DFT results

When Ta2CSe (space group P-6m2) is calculated with SevenNet-0 (machine-learned potential), the enthalpy of formation is -0.48 eV per atom.

When the (110) facet of bcc elemental iron (d_slab = 11.9 Å) is calculated with PBE, the average DOS within approximately ±0.2 eV of the Fermi level is 1.051 states/eV per atom, the DOS spin polarization near EF is 24.04 % and the highest spin moment of any atom is 2.499 Bohr magnetons.

When a two-dimensional structure of Tl2O (dithallium oxide) (space group R-3m) (4-layer slab) is calculated with r2SCAN+D4, the electron affinity (EA) is 3.83 eV.

When In2AlP3 (space group Imm2) is calculated with PBE, the a is 4.098 Å, the lattice parameter b is 12.30 Å, the unit-cell edge length c is 5.805 Å, the ρ_calc is 3.968 g/cm3, the average nearest-neighbor distance is 2.447 Å and the mean separation ⟨d⟩ between indium and its 4 closest neighbors is 2.570 Å.